[r2SCAN+rVV10] Cl-terminated Si0.5Ge0.5(100)-(2×1) (one Cl per dimer atom), surface Si atom (bonded to Cl and Ge, and to F and Cl of the adsorbate; 0.1 Å above the adsorbate-free surface's top heavy atom) beside reacted ClF3 (split into Cl (on Si) and 3 × F (on Si)), at a coverage of 0.82/nm² (remark: one random arrangement of the alloy; other products may be lower): d_Si-Cl = 2.02 Å, d_Si-Ge = 2.40 Å, bond length between surface Si and adsorbate F = 1.59 Å, bond length between surface Si and adsorbate Cl = 2.02 Å
[DFT-r2SCAN] C in Fd-3m, cleavage on the (310) plane, a cut that shares one atomic plane's atoms between the two sides (remark: this cut was chosen for its relaxed work, and a flat one may break fewer bonds): broken-bond density = 30.0 per nm²
[DFT-HSE06] A-lanthanum oxide, pair made of an O self-interstitial and a Ge-on-La substitution (O_{i}–Ge_{La}), charge 0, spin 1/2, about C1 symmetry, nucleus: O with 1 Ge at 1.76 Å and 3 La at 2.55 to 3.11 Å, part of the defect, 2.19 Å from the atom with the most spin (remark: this charge is never the stable one): site-projected net spin of p character (PAW sphere) = 0.340 electrons
[rev-vdW-DF2 with spin-orbit coupling] AbbA–CaaC–AbbA–BccB-stacked 4L GaSe, stacking order: bottom → top, anions: uppercase (remark: not checked against measurements): valence-band maximum (VBM) energy referenced to the upper vacuum level, at a fraction 0.11 of the path from Γ to K = -5.428 eV, layer 1 contribution to the VBM (layers counted from the bottom) = 14 %, layer 2 contribution to the VBM (layers counted from the bottom) = 34 %, layer 3 contribution to the VBM (layers counted from the bottom) = 36 %, layer 4 contribution to the VBM (layers counted from the bottom) = 16 %, energy of the conduction band bottom at the zone centre with the top-side vacuum level set to zero = -4.421 eV
[r2SCAN + T-matrix and Boltzmann transport] c-silicon, Ir substitutional (Ir_{Si}), charge state -1, free-carrier scattering neglected (remark: this method missed its lab check on dopants that give free carriers; rough, as it's largely extrapolated to long waves; rough, as its electronic state depends on the k-points): lattice thermal conductivity at 300 K for a defect concentration of 1 × 10²¹ cm⁻³ = 9.07 W/mK
[rev-vdW-DF2 + harmonic transition-state theory] inward diffusion of H at the Mo/Si-terminated tetragonal MoSi2(110) surface, the most weakly bound atom of an adsorbed layer of 9.3 H atoms/nm² (5 per cell), with the others left on the surface, from its most stable site up to 2.15 Å deep to that 2.15 to 4.3 Å deep, no tunneling (remark: not checked against measurements): log₁₀ rate constant (s⁻¹) at 200 °C = 6.5, log₁₀ rate constant (s⁻¹) at 300 °C = 7.6, log₁₀ rate constant (s⁻¹) at 400 °C = 8.5
[DFT-HSE06] wurtzite zinc oxide in P63mc, No. 186, pair made of a Ga-on-Zn substitution and an Ag-on-Zn substitution (Ga_{Zn}–Ag_{Zn}), charge +1, spin 1/2, about C1 symmetry, nucleus: Zn with 4 O at 1.96 to 1.99 Å, 3.08 Å from the atom with the most spin: eQV_zz/h (⁶⁷Zn) = 7.06 MHz, asymmetry of the EFG tensor = 0.89, net unpaired spin inside the atomic Voronoi polyhedron = 0.004 electrons, s contribution to the site's PAW-sphere spin magnetisation = -0.001 electrons, site-projected net spin of p character (PAW sphere) = -0.001 electrons, d-projected spin magnetization within the atom's PAW sphere = 0.005 electrons
[PBEsol on HSE06 geometries] beta-Ga2O3 in C2/m, Cd on Ga's site, charge +1, spin 1, on the Ga site with 6 O at a mean 2.00 Å, about Cs symmetry, nucleus: Cd with 6 O at 2.06 to 2.20 Å, part of the defect, 2.17 Å from the atom with the most spin: net unpaired spin inside the atomic Voronoi polyhedron = 0.207 electrons
[DFT-r2SCAN] rhombohedral LaAlO3 in R-3c, Si on Al's site next to a vacancy of O, in its lowest form at each charge (remark: rough, as the host's stress is far from linear; the pair may not be bound; the supercell may bias an open shell's anisotropy; not checked against measurements): P_min (q = +2, E_F at VBM), lowest principal value of the elastic dipole tensor P_ij (P > 0 for expansion) = -6.0 eV, intermediate principal double-force moment of the defect (elastic dipole, positive = expansive), charge +2, Fermi level at the top of the valence band = -3.3 eV, highest elastic dipole principal value for the defect with charge +2, Fermi level at the top of the valence band (expansion positive) = -2.4 eV
[RPBE//r2SCAN+rVV10] zinc-blende-structure ZnS(110), clean, etch step HF(g) → F (on 1 Zn) + H (on 1 S), with the surface's Zn-S parted (HF splitting its H-F bond, starting over Zn and S), cell area 1.22 nm² (remark: not checked against measurements; the product is barely a minimum): reaction energy with the separated reactants as the zero of energy = 0.61 eV
[LC-ωPBE-D3(BJ)/SMD//B3LYP-D4] H3PO4-promoted Si–O hydrolysis in water of Si(CH3)2F-OSiH3 (a cluster model of low-k organosilicate glass), associative pathway, 3 additional explicit waters, etchant concentration 1 mol/L (remark: this method missed its lab check): free energy of the pre-reaction complex with respect to the isolated reactants at 25 °C = 29.0 kJ/mol, G_rel of the 1st TS (forming Si–O bond, 25 °C, zero at separated reactants) = 66.0 kJ/mol, ΔG(separated reactants → intermediate adduct) at 25 °C = 62.0 kJ/mol, Gibbs free energy of TS2 (Si–O bond cleavage with 2 H transfers) relative to the separated reactants at 25 °C = 86.0 kJ/mol, Gibbs free energy of the product complex relative to the separated reactants at 25 °C = 36.5 kJ/mol
[harmonic transition-state theory on r2SCAN+rVV10//rev-vdW-DF2] reaction Ir(EtCp)* + H* → Ir* + EtCpH* on Ir(211), EtCpH: 1-ethylcyclopentadiene (remark: the same calculation in rev-vdW-DF2 missed its lab check on barriers; an adsorbate's ring lies on the surface, and has nearly left its metal; the saddle is only one stage's, and another may be higher; DFT didn't follow the whole path): log₁₀(k_1/s⁻¹), forward step, per site with θ = 1 for each adsorbed reactant, T = 200 °C = -3.6, log₁₀(k_1/s⁻¹), forward step, per site with θ = 1 for each adsorbed reactant, T = 300 °C = -0.6, log₁₀(k_1/s⁻¹), forward step, per site with θ = 1 for each adsorbed reactant, T = 400 °C = 1.5
[DD-PBE0] amorphous indium tungsten oxide (In:W = 14:1 in atomic ratio) with interstitial hydrogen, number of atoms: 156, sample index: 3 (remark: a learned potential made the glass; the activation energy is too high, to judge by measurements on In-Ga-Zn oxides): long-range migration enthalpy E_m from the ground-state site, q = +1 = 1.34 eV
[DFT (LDA)] polar orthorhombic (Pca21) HfO2 with Al on 3.12% of the cation sites and H on 1.56% of the anion sites, stress-free, one quasi-random Hf31AlO63H cell, uniform polarization reversal through the tetragonal structure (remark: not checked against measurements; the tetragonal structure is distorted): activation barrier for ferroelectric switching = 77.4 meV per formula unit, energy of the switched state relative to the initial state, with the dopant sites unchanged = 15.6 meV per formula unit, half of the polarisation reversal 2P_s along the c-axis = 55.2 μC cm⁻²
[TASK on r2SCAN geometries] AlN (hexagonal, P63mc) with 6.25% C occupancy on the Al site (3.0×10²¹ cm⁻³), supercell with periodic neutral dopants, lattice constants from r2SCAN for the undoped host, m site, no spin-orbit (remark: not checked against measurements): energy shift on doping of the lowest component of the split valence band maximum in the majority-spin channel = -0.060 eV, spectral weight of the lowest majority-spin VBM-derived level = 65 %, ΔE_VBM (doped − undoped, 2nd-lowest sublevel, maj. spin) = 0.553 eV, majority-spin spectral weight carried by the second-lowest level arising from the splitting of the valence band maximum (VBM) = 16 %
[ωB97M-V//ωB97X-D3(BJ)] gaseous PMe(OiPr), name: isopropoxo(methyl)phosphorus (remark: not checked against measurements): adiabatic ionization energy = 6.80 eV